Q: What does revTPSS give for Ti3Co4Cu (R-3m)?
A: The D_calc is 7.57 g/cm3 and the D(EF) is 0.45 per eV per atom.

Task: estimate the r2SCAN meta-GGA result for Ti₄N₃ (#221).
Answer: D_calc 5.17 g/cm3, formation energy with respect to competing phases 108 meV atom⁻¹, cohesive energy 6.39 eV atom⁻¹ and D(EF) 0.61 per eV per atom